First-principles data

We ran HSE06 on an N vacancy with added 2 H near the interface of pseudomorphic Al0.25Ga0.75N on GaN(0001) (in the GaN, 1.6 Å away from interface 1 with Al0.25Ga0.75N, gallium face (0001)) (remark: one site in one model; not checked against measurements) and found that its binding energy (positive if bound) relative to 2 separate atoms of interstitial H 5.3 Å into the GaN (Fermi level at mid-gap of GaN) is 1.43 eV and its binding energy (positive if bound) relative to 2 separate atoms of interstitial H 5.3 Å into the GaN (Fermi level at the CBM of GaN) is 3.09 eV.
We ran transition-state theory on rev-vdW-DF2//r²SCAN+rVV10 on the reaction O-Co(C5H5)* + H2 → O-CoH* + CpH (co-reactant's ligand exchange; following O-H* + CoCp2 → O-Co(C5H5)* + CpH; the grafted Co is bonded to one O and one OH of the surface) on α-cristobalite SiO2(101) with 4.9 single silanols per nm² (1.63 nm² cell) (remark: r2SCAN+rVV10 missed its lab check on barriers; a spin crossing wasn't calculated; the products lie above the transition state; the reference surface isn't in its lowest form) and found that its log10[k(100 °C)/s⁻¹], starting from the adsorbed state is 4.2, its log10[k(200 °C)/s⁻¹], starting from the adsorbed state is 6.0, its log10[k(300 °C)/s⁻¹], starting from the adsorbed state is 7.2 and its log10[k(400 °C)/s⁻¹], starting from the adsorbed state is 8.1.